Compound, Symmetry, Case, Functional, Softest optical mode frequency at q = 0 (negative if unstable) [1/cm]
monoclinic In2Ga2Se3Te, Cm, -1% biaxial strain in the (100) plane, SevenNet-0+D3(BJ) (machine-learned potential), 31.20